First-principles data

We ran r2SCAN+rVV10 on a gain peak (mostly the O-H stretch of hydrogen-bonded OH bonded to Si; the lower in wavenumber of 2 such) in the infrared difference spectrum (after less before, reacting groups only, field normal to the surface, 20 cm-1 line width) of the step O-Hf(C5H5)(NMe2)2* → O-HfH(C5H5)(NMe2)* + MeN=CH2 (earlier: HfCp(NMe2)3 binds at O-H and loses NMe2 as HNMe2) on α-cristobalite SiO2(101) with 4.9 single silanols per nm² (1.6 nm² cell) (remark: such values missed their lab check in r2SCAN+rVV10; the product may have lower forms) and found that its harmonic normal-mode frequency is 3459 1/cm.